Computed values

According to DFT-HSE06, AuSbSe (No. 29) has a least vertical distance from the electrons' band to the next, near its edge, in HSE06, up to 5 eV of 0.36 eV and a mean electron mass within the layers in HSE06 of 0.26 mₑ.